Calculated properties

PBEsol run on MgZnSiO4 in P2/m finished: average ε_∞ = 3.678, directionally averaged long-wavelength refractive index = 1.918
PBEsol run on RbAgAu₂Se₂ in C2/m, monoclinic finished: average ε_∞ = 6.728, directionally averaged long-wavelength refractive index = 2.594
PBEsol run on Al₂InB₃P₃Sb₃ in P31m, trigonal (remark: doubtful) finished: average ε_∞ = 11.29, directionally averaged long-wavelength refractive index = 3.361
PBEsol run on BaSeS in Cc (remark: doubtful) finished: average ε_∞ = 6.902, directionally averaged long-wavelength refractive index = 2.627
PBEsol run on Cu2CoIrS4 in Pm (remark: doubtful) finished: average ε_∞ = 18.59, directionally averaged long-wavelength refractive index = 4.312
PBEsol run on Rb₂KNb₃O₉ in P3m1, trigonal finished: average ε_∞ = 5.412, directionally averaged long-wavelength refractive index = 2.326, refractive index difference n_e − n_o = -0.114
PBEsol run on Ca₄PoTe₃ in Pm3̄m, cubic finished: average ε_∞ = 7.121, directionally averaged long-wavelength refractive index = 2.668, refractive index difference n_e − n_o = 0.000
PBEsol run on Tl₂LiAgIBrCl₂ in Pmm2, orthorhombic finished: average ε_∞ = 5.042, directionally averaged long-wavelength refractive index = 2.245
PBEsol run on Ca3GeN3 in R-3 (remark: doubtful) finished: average ε_∞ = 6.675, directionally averaged long-wavelength refractive index = 2.584
HLE16 run on C₈N₄H₂₄BrCl in P2₁, monoclinic finished: average ε_∞ = 2.264, directionally averaged long-wavelength refractive index = 1.505
PBEsol run on Mg₂Ge₂P₃Sb in C2, monoclinic (remark: doubtful) finished: average ε_∞ = 11.65, directionally averaged long-wavelength refractive index = 3.414
LDA run on AsSeCl in P6₃mc, hexagonal (remark: doubtful) finished: average ε_∞ = 11.08, directionally averaged long-wavelength refractive index = 3.329